tetragonal IrSc2Mg(110) surface in P4/mmm, 4.4 Å slab by TM (remark: doubtful: it includes the strain energy of another functional's geometry) → surface energy 1.37 J/m²
trigonal AlSiO3(10-10) surface in P-31m, 16.4 Å slab by PBEsol → surface energy 1.47 J/m²
VW4Si3 in I4/mcm, (101) surface, 10.7 Å film by rev-vdW-DF2 (remark: doubtful: it includes the strain energy of another functional's geometry) → surface energy 2.68 J/m²
monoclinic Zn2CdRb2S4(010) surface in C2/m, 3.9 Å slab by PET-OMat-S+D3(BJ) (machine-learned potential) → surface energy 0.46 J/m²
monoclinic AuLaS2(010) surface in C2/m, 9.2 Å slab by HSE06 (remark: doubtful: it includes the strain energy of another functional's geometry) → surface energy 0.47 J/m²
Co3Ga4 in R-3m, (0001) surface, 19.2 Å film by LDA (remark: doubtful: it includes the strain energy of another functional's geometry) → surface energy 1.66 J/m²
tetragonal PdY5Te4(100) surface in I4/m, 9.5 Å slab by HSE06 (remark: doubtful: it includes the strain energy of another functional's geometry) → surface energy 0.82 J/m²
BaGa in P63/mmc, (11-20) surface, 8.4 Å film by r2SCAN → surface energy 0.60 J/m²
tetragonal Ga2PdSc3(101) surface in P4/mmm, 6.3 Å slab by HISS (remark: doubtful: it includes the strain energy of another functional's geometry) → surface energy 1.62 J/m²
orthorhombic Mo2TaTi(001) surface in Cmcm, 9.0 Å slab by EAM (force field) → surface energy 1.93 J/m²
trigonal Ga2ZnAu2La(11-20) surface in P-3m1, 8.8 Å slab by HSE06 (remark: doubtful: it includes the strain energy of another functional's geometry) → surface energy 1.01 J/m²
orthorhombic NbTiO4(100) surface in Pmma, 3.9 Å slab by MACE-MPA-0 (machine-learned potential) → surface energy 0.37 J/m²
monoclinic RhRuTe4(001) surface in P21/c, 12.8 Å slab by r2SCAN → surface energy 0.62 J/m²
tetragonal ZnO(110) surface in I4/m, 11.6 Å slab by r2SCAN → surface energy 0.58 J/m²
rhombohedral Pb5Se2Te3(11-20) surface in R-3m, 6.7 Å slab by r²SCAN+rVV10 → surface energy 0.61 J/m²
MgZnS2 in Pnma, (010) surface, 5.5 Å film by PBEsol → surface energy 0.77 J/m²